Q: What does MACE-MPA-0 (machine-learned potential) give for the potassium yttrium chromium oxide KYCrO3 [Imm2] (remark: not the ground state; without LO-TO splitting)?
A: The maximum zone-center phonon frequency (no LO-TO splitting) is 547 cm-1.